Computed values

Formula	Case	Functional	Remark	Result
MoBr<sub>4</sub>(a) → MoBr<sub>3</sub>(a) + Br(a) on the Mo(110) surface with a preadsorbed bromine density of 5.3 atoms/nm²	1.12 nm² cell	harmonic transition-state theory on r2SCAN+rVV10//rev-vdW-DF2	the same calculation in rev-vdW-DF2 missed its lab check on clean surfaces' barriers; it may split as it lands; the barrier may be too high, as the path starts above the reactants' lowest state; no saddle, and the path may rise further	log10 of the forward rate coefficient in s⁻¹ at 200 °C 5.2; log10 of the forward rate coefficient in s⁻¹ at 300 °C 6.5; log10 of the forward rate coefficient in s⁻¹ at 400 °C 7.4
the reaction Ru(CH2CHCHCH2)(PhEt)* → Ru(CH2CHCHCH)(PhEt)* + H* on Ru(0001) precovered with 7.5 NH per nm²	1.59 nm² cell, PhEt: ethylbenzene	harmonic transition-state theory on rev-vdW-DF2	this method missed its lab check on clean surfaces' barriers; may be too fast, as any rise to the separated fragments isn't counted	log10 of the forward rate coefficient in s⁻¹ at 200 °C 8.2; log10 of the forward rate coefficient in s⁻¹ at 300 °C 9.2; log10 of the forward rate coefficient in s⁻¹ at 400 °C 9.9; log10 of the reactive sticking coefficient at 300 °C, neglecting site blocking by the layer -0.6